Q: What does HSE06 hybrid DFT give for ordered In0.25Ga0.75P0.25As0.5Sb0.25 (space group P1, #1)?
A: The theoretical Eg (direct) is 0.911 eV and the hole effective mass (harmonic mean over directions) is 0.133 m0.